Calculated properties

Calculations on the etch step (*O)(*Si)(*SiH)SiF + HF(g) + H2O(g) → (*O)(*SiH)SiF2 + *SiH + H2O(g) (HF breaking the Si-Si back bond, with H2O as the proton's relay; O inserted in one of its back bonds) on (2×1)-reconstructed Si(100) surface with each dimer atom capped by a single H (1.18 nm² surface cell) with HSE06-D3(BJ)//r²SCAN+rVV10 (remark: not checked against measurements) yield a total binding energy of the two coadsorbed reactants relative to the free molecules and surface (negative if bound) of -0.83 eV, an E_rxn (non-interacting products minus non-interacting reactants) of -1.31 eV, a reaction energy from separated reactants to adsorbed products of -1.61 eV and a desorption energy of the gas-phase product of 0.30 eV.

With r²SCAN+rVV10, we obtain for the etch step (*O)3SiF + HF(g) + H2O(g) → (*O)2SiF2 + *OH + H2O(g) (HF breaking the Si-O back bond, with H2O as the proton's relay) on α-quartz SiO2(10-10) with 7.6 vicinal silanols per nm² (1.31 nm² cell) (remark: not checked against measurements; the reference surface relaxed to a lower form) a total binding energy of the two co-adsorbed molecules before reaction (negative if bound) of -1.44 eV, an energy of the separated products relative to the separated reactants of 0.00 eV, an overall reaction energy at the most favorable site found, separated reactants to separated products of -0.42 eV and a reaction energy from the separated reactants to the adsorbed products, before desorption of -0.55 eV.